{"formula": "InGaZnO4 (indium gallium zinc oxide)", "sg": "No. 10", "case": "W_In–F_O, an ordered alloy", "xc": "HSE06", "binding energy (positive if they attract) (F_O(+1) + W_In(+2) → F_O–W_In(+3)) [eV]": -0.54, "binding energy (positive if they attract) (F_O(+1) + W_In(+1) → F_O–W_In(+2)) [eV]": -0.37}
{"formula": "alpha-quartz GeO2", "sg": "P3121", "case": "F on O's site next to F on O's site", "xc": "HSE06", "binding energy (positive if they attract) (Fermi level at the host's own trapped hole's level) [eV]": -0.36, "binding energy (positive if they attract) (Fermi level at mid-gap) [eV]": -0.36, "binding energy (positive if they attract) (Fermi level at the conduction band's bottom) [eV]": -0.38, "binding energy (positive if they attract) (between neutral defects) [eV]": 2.74}